First-principles data

Formula	Symmetry	Case	Theory	Remark	Result	observed
TaPb2LaO6	C2/m	-	DFT (PBE)	-	CBM effective mass 0.36 m_e	-
PbZn5Se6	P3m1	-	GLLB-SC	-	calculated direct band gap 2.028 eV	-
Cu4SiCO6	C2	at 8 GPa	PET-OMat-S (machine-learned potential)	-	volume 12.5 Å³ per atom	-
rock salt quicklime	Fm-3m	-	rigid-ion Morse (force field)	-	polycrystalline longitudinal elastic wave velocity v_l 7.797 km s⁻¹; v_t (polycrystal) 4.389 km s⁻¹; Θ_D (elastic) 609.0 K	longitudinal speed of sound 8.118 km/s (rock salt, 298 K, Hill average of single-crystal constants, ultrasonic pulse), transverse speed of sound 4.928 km/s (rock salt, 298 K, Hill average of single-crystal constants, pulse ultrasonics), Debye temperature 654 K (lime, polycrystal, 298 K, from elastic constants, 98% dense)
anatase TiO2	I41/amd	-2.4% biaxial strain in the (001) plane	DFT (PBE)	-	calculated energy gap 2.35 eV	unstrained TiO2 (anatase, I41/amd): band gap 3.2 eV (bulk)
SnCdO2	P4mm	on the lattice of ZnSnO2	PBE0@PBE	-	calculated energy gap 1.70 eV	-
V2Mn2GeSi	P4mm	-	SevenNet-l3i5 (machine-learned potential)	not the ground state	lowest zone-center optical phonon frequency (negative if imaginary) 112.6 cm⁻¹	-
SnSi4C2Ge3	Cm	-	GFN1-xTB (tight binding)	-	volume 18.1 Å³ per atom	-